Simulation summary

Within HSEsol, the (110) face of monoclinic In₂SnBr₂I₂ [C2/m, No. 12] (12.4 Å film) is found to have a calculated lowest direct bandgap of 2.409 eV. Within HSE06, substitutional Zn on the Pd site in tetragonal YPdAl₅ [P4/mmm, No. 123] (1 in 4) is found to have an electronic density of states near the Fermi level (within about 0.4 eV) of 0.266 states/eV per atom. Ru2PtNiAl4 [P4/mmm] was studied in LDA, where its electronic density of states near the Fermi level (within about 0.4 eV) equals 0.332 states/eV per atom. A neutral Sn-on-Ni antisite defect in cubic NiAlSn [F-43m, No. 216] (24-atom cell) was studied in r2SCAN, where its electronic density of states near the Fermi level (within about 0.4 eV) equals 0.252 states/eV per atom.